Task: estimate the transition-state theory with Eckart tunneling on PW6B95-D3(BJ)//ωB97X-D3(BJ) result for the gas-phase ligand-exchange reaction SiH3N(CH3)2 + SiH2I2 → SiH3I + SiH2IN(CH3)2 (remark: not checked against measurements).
Answer: log10 of the rate constant in cm³ molecule⁻¹ s⁻¹ (100 °C, high-pressure limit) -22.6, log10 of the rate constant in cm³ molecule⁻¹ s⁻¹ (200 °C, high-pressure limit) -21.2, log10 of the rate constant in cm³ molecule⁻¹ s⁻¹ (300 °C, high-pressure limit) -20.3 and log10 of the rate constant in cm³ molecule⁻¹ s⁻¹ (400 °C, high-pressure limit) -19.6

Q: What does transition-state theory with Eckart tunneling on PW6B95-D3(BJ)//ωB97X-D3(BJ) give for the gas-phase reaction Si(CH3)3(N(CH3)2) + Si(OOH)(OSiH3)3 → Si(CH3)3(OOSi(OSiH3)3) + HN(CH3)2 (second reactant: a molecular model of a hydroperoxide; surface modeled: silica) (remark: not checked against measurements; part of the path wasn't followed, so the barrier may be higher; overstated, as the saddle lies below the reactants)?
A: The log10 of the rate constant in cm³ molecule⁻¹ s⁻¹ (100 °C, high-pressure limit) is -17.8, the log10 of the rate constant in cm³ molecule⁻¹ s⁻¹ (200 °C, high-pressure limit) is -17.9, the log10 of the rate constant in cm³ molecule⁻¹ s⁻¹ (300 °C, high-pressure limit) is -18.0 and the log10 of the rate constant in cm³ molecule⁻¹ s⁻¹ (400 °C, high-pressure limit) is -18.0.